Relaxed structures from a DFT study of B on Al's site in ScAl7N8 (Cm)

They can include metastable forms and reference structures, such as a clean host or a free molecule. Learned potentials proposed many of the starting structures, and made any amorphous part.

A periodic cell (Al27BN32Sc4, charge -2), relaxed in r2SCAN with forces of up to 0.32 eV/Å left:
64
Lattice="-5.0116 6.3218 5.4805 5.0116 6.3218 -5.4805 -5.0257 6.3218 -5.484" pbc="T T T"
Al 0.04 11.107 -8.258
N -0.632 9.583 -7.421
N -0.466 12.764 -7.433
Al -2.518 9.491 -7.314
Al -2.405 12.704 -7.333
N 1.99 6.337 -5.452
Sc -0.005 9.445 -5.485
N 2.091 9.457 -5.474
N -2.94 12.649 -5.501
N -3.052 15.777 -5.478
N -3.04 9.48 -5.449
Sc -5.032 12.631 -5.417
Al -4.988 9.456 -5.332
N -0.595 11.171 -4.553
Al -2.452 14.221 -4.55
N -0.627 7.79 -4.468
Al -2.511 7.864 -4.529
Al 2.592 7.905 -4.478
Al -2.482 11.083 -4.535
N -5.626 14.347 -4.516
N -5.615 17.285 -4.528
N -5.628 10.96 -4.402
N -5.519 7.912 -4.334
B -4.95 7.843 -2.794
N -3.255 7.867 -2.761
Al -0.005 11.082 -2.768
Al -4.975 14.359 -2.767
N -3.064 4.719 -2.747
N 1.958 4.779 -2.699
Al 0.026 7.889 -2.722
N 1.921 7.925 -2.71
N -3.113 11.06 -2.729
N -3.063 14.273 -2.744
Al 0.046 4.772 -2.645
Al -5.09 10.973 -2.532
N -5.494 9.076 -2.117
N -0.654 12.649 -1.959
Al -2.549 6.326 -1.86
N -0.649 6.35 -1.869
Al -2.547 9.461 -1.85
N -0.601 9.481 -1.861
Al -2.416 3.169 -1.823
Al -7.363 9.537 -1.84
Al -7.384 12.576 -1.815
Al -2.551 12.653 -1.846
N -5.506 12.863 -1.845
N -0.501 3.145 -1.737
Sc -5.088 9.57 -0.121
N -3.04 6.324 0.006
Al -4.99 6.378 -0.032
N -2.982 9.489 -0.006
Al 0.024 9.485 -0.026
N -7.972 12.63 -0.013
Al -5.032 12.58 -0.005
Sc 0.001 12.638 -0.014
Al -2.478 4.726 0.943
Al -2.492 7.933 0.942
Al -2.486 11.048 0.938
Al -7.421 11.06 0.883
N -5.595 7.841 0.976
N -5.571 11.173 1.13
N -3.119 4.745 2.711
Al -4.978 7.891 2.739
N -3.07 7.885 2.766

A periodic cell (Al27BN32Sc4, charge -1, atomic moments summing to 0.5 μB), relaxed in r2SCAN with forces of up to 0.26 eV/Å left:
64
Lattice="-5.0116 6.3218 5.4805 5.0116 6.3218 -5.4805 -5.0257 6.3218 -5.484" pbc="T T T"
Sc -0.03 12.658 -10.857
Al 0.023 11.085 -8.09
N -0.694 9.416 -7.466
N -0.514 12.925 -7.47
Al -2.492 15.765 -7.357
Al -2.55 9.472 -7.326
Al -2.429 12.703 -7.345
Al 0.026 12.557 -5.557
N -2.971 6.32 -5.476
N -3.068 9.5 -5.466
N 2.101 9.463 -5.471
Sc -0.003 9.61 -5.549
N -2.955 12.64 -5.513
N -3.014 15.791 -5.489
Al 0.014 6.342 -5.441
N 1.993 6.335 -5.436
Al -5.006 9.476 -5.412
Al -4.996 15.806 -5.439
N -0.634 7.849 -4.515
Al -2.52 7.911 -4.53
Al 2.568 7.929 -4.488
N -5.618 10.987 -4.5
Al -2.49 11.086 -4.522
Al -2.461 14.189 -4.543
N -5.601 14.294 -4.51
N -0.642 11.182 -4.397
N -5.602 17.277 -4.439
N -5.55 8.018 -4.297
N -3.065 4.717 -2.753
Al -0.02 7.905 -2.762
B -5.015 7.988 -2.777
Al 0.003 4.762 -2.744
N 1.925 4.773 -2.709
N -3.296 7.944 -2.745
N 1.87 7.904 -2.733
Al -5 10.998 -2.747
N -3.105 11.06 -2.707
Al 0.007 11.077 -2.683
Al -5.005 14.207 -2.741
N -3.086 14.223 -2.727
N -0.7 6.339 -1.982
N -5.585 9.321 -2.047
Al -2.604 6.343 -1.867
N -0.625 12.648 -1.857
N -0.526 3.143 -1.809
Al -2.449 3.162 -1.825
Al -2.509 9.471 -1.828
N -0.579 9.469 -1.798
Al -7.476 12.633 -1.819
N -5.556 12.595 -1.818
Al -2.513 12.642 -1.817
Sc -0.022 6.319 -0.052
Sc -5.04 9.413 -0.05
N -3.014 6.336 0.014
N -2.969 9.483 0.015
Al -2.478 4.737 0.932
Al -2.468 7.912 0.947
Al -7.477 11.07 0.93
N -5.594 7.76 0.977
Al -2.463 11.041 0.964
N -5.586 11.127 0.954
Al -4.997 7.855 2.746
N -3.073 4.735 2.765
N -3.094 7.869 2.754
